DFT results

α-cristobalite SiO2(101) slab with single (Q3) silanols at a coverage of 4.9 nm⁻², surface O atom (bonded to Si, and to Zn of the adsorbate; 0.2 Å below the adsorbate-free surface's top heavy atom) beside the adsorbed product of the step Zn-O-H* + Hf(NMe2)4 → Zn-O-Hf(NMe2)3* + HNMe2 (earlier: ZnMe2 binds at O-H and loses Me as CH4, then H2O replaces the grafted group's Me with OH, releasing CH4), adsorption density 0.61 nm⁻² by HSE06 ΔSCF on r²SCAN+rVV10 geometries (remark: its lab check passed, but had no case like this; the product may have lower forms) → EB(O 1s) (adsorbate-free surface E_vac = 0, calibrated to one experimental line) 536.05 eV, binding energy offset of the oxygen 1s photoemission peak from the substrate's own peak -1.91 eV